{"formula": "FeInB2O6", "sg": "R-3", "case": "-2% [11-20] uniaxial strain", "xc": "HSE06", "remark": "not the ground state", "highest spin moment of any atom [Bohr magnetons]": 4.235, "energy relative to the unstrained structure [meV/atom]": 3.431, "applied uniaxial stress (σ > 0 for tension) [GPa]": -5.628}
{"formula": "ordered ZnS0.8Se0.2", "sg": "R3m", "xc": "optB88-vdW", "calculated energy gap [eV]": 1.5}
{"formula": "ordered CdSe0.25Te0.75", "sg": "P-4m2", "xc": "PBEsol", "heat of formation [eV/atom]": -0.4}
{"formula": "AgPtMg2", "sg": "P4/mmm", "xc": "PBEsol", "density of electronic states g(E) within roughly 0.2 eV on either side of the Fermi level [states/eV per atom]": 0.331, "mean Fermi speed [10⁵ m/s]": 7.974, "Voigt–Reuss–Hill shear modulus [GPa]": 30.11, "VRH Young's modulus [GPa]": 81.43, "elastic modulus C11 [GPa]": 117.8, "elastic modulus C12 [GPa]": 75.04}